Calculated properties

Q: What does r2SCAN+rVV10 give for the 121Sb Mössbauer parameters of Ba4 O1 Sb2 (I4mm, #107)?
A: The mean isomer shift against InSb is 1.28 mm/s.